Computed values

* non-crystalline InGaZnO4 formed by cooling at 270 kelvin per picosecond, O atom (neighbours Zn at 1.84 Å (which has 3 O), Ga at 1.89 Å (5 O), Zn at 1.92 Å (4 O)), non-defective cell, melt-quench realization 2, spectrum broadened by 1 eV, photon energies calibrated using the experimental ZnO peak: r2SCAN with half a core hole (remark: such values missed their lab check; a learned potential made the glass) rising-edge energy at 0.25 Mb in the O K-edge absorption spectrum 531.79 eV, O K-edge absorption centroid position in the 528–548 eV window 539.47 eV, X-ray absorption peak energy Ep (O K edge, 1st of 4 peaks) 534.9 eV, E_peak (O K-edge XAS, 2nd of 4 peaks) 541.4 eV, energy of the 3rd of 4 peaks in the O K-edge XAS spectrum 542.9 eV, 4th peak energy in O K-XANES (of 4 peaks) 545.3 eV